Calculated properties

Bi2SnS4 (space group R-3m) by r2SCAN → formation energy -0.40 eV/atom
BeAuAlO3 (space group R3m) by r2SCAN → formation energy -2.37 eV/atom
BaAl2S4 (space group Fddd) by r2SCAN → formation energy -1.74 eV/atom
YRh6Si3P (space group P-6m2) by r2SCAN → formation energy -1.02 eV/atom
Li2NiPb (space group F-43m) by r2SCAN → formation energy -0.20 eV/atom
RhCuZn2 (space group I4/mmm) by r2SCAN → formation energy -0.32 eV/atom
LiYSe2 (space group Cm) by r2SCAN → formation energy -1.93 eV/atom
Li12(PO2S2)(PO4)3 (space group Cm) by r2SCAN+rVV10 → formation energy -2.38 eV/atom
Ba2GeBr (space group Pnma) by r2SCAN+rVV10 → formation energy -1.33 eV/atom
TlReO4 (space group I41/a) by r2SCAN → formation energy -1.66 eV/atom
AsF3 (space group Pna2_1) by r2SCAN → formation energy -2.26 eV/atom
BiTa3H2S6 (space group C2/m), no spin by optB86b-vdW → formation energy -0.92 eV/atom
Ca2AuSb (space group Fm-3m) by r2SCAN → formation energy -1.03 eV/atom
Ba4PtGa2 (space group R-3m) by r2SCAN → formation energy -0.58 eV/atom
CsNa2NbSe4 (space group I-42m) by r2SCAN+rVV10 → formation energy -1.21 eV/atom
LiBa2AuO4 (space group P4/mmm) by r2SCAN → formation energy -2.00 eV/atom